Mg₂AgAlTe₄ (I4̄2m, #121); r2SCAN+rVV10; electron effective mass m* 0.17 m_e
C₂H₁₂Ga₂N₂ (P2₁/c, #14), +0.75% [001]/[010] shear strain; r2SCAN+rVV10; electron effective mass m* 1.01 m_e
monoclinic zirconium oxide, +4.5% [010]/[100] shear strain; LAK (remark: doubtful: the k-points may have missed a band edge, or a crossing of bands); electron effective mass m* 2.19 m_e
Cs₂H₂SSe (P1̄, #2), P1̄ ordered phase, 100% dissimilar pairs; GGA-PBEsol; electron effective mass m* 0.36 m_e
SrTlO₆Br (P312, #149); MS2; electron effective mass m* 0.45 m_e
BaHOBr (P6₃mc, #186); MGGAC; electron effective mass m* 0.42 m_e
Cu₂MgGeS₂Te₂ (C2, #5); GGA-PBEsol; electron effective mass m* 0.09 m_e
C₁₄H₁₈Ag₂Cl₄N₂ (C2/m, #12), (001) plane strained biaxially by +3%; HISS (remark: doubtful); electron effective mass m* 1.29 m_e
Ca₃PSb (Pmmn, #59); GGA-PBEsol; electron effective mass m* 0.40 m_e
Mg3SnSi2O8 (C2/m); r²SCAN; electron effective mass m* 2.16 m_e
copper aluminium diselenide (CuAlSe₂) (P4₂/m, #84); SCAN; electron effective mass m* 0.52 m_e
C10H22MnN4O16P4 (P-1), at 2.5 GPa; rev-vdW-DF2+U (remark: doubtful); electron effective mass m* 6.73 m_e